Calculations on a (110)-oriented platinum surface (4.2 Å film) with r²SCAN yield a specific surface energy of 2.20 J/m2. Experimentally, Pt (Fm-3m) has a mean surface energy of 2.28 J/m² (solid at melting point).
Calculations on the (0001) surface of RhRu2 (P-3m1) (13.2 Å film) with GGA-PBE yield a specific surface energy of 2.84 J/m2.
Calculations on a (11-20)-oriented Pb<sub>2</sub>GaHg<sub>2</sub>Pt surface (R-3m, #166) (7.1 Å film) with r²SCAN (remark: doubtful: it includes the strain energy of another functional's geometry) yield a specific surface energy of 0.50 J/m2.
Calculations on a (010)-oriented orthorhombic palladium monogermanide surface (7.1 Å film) with GGA-PBE yield a specific surface energy of 1.05 J/m2.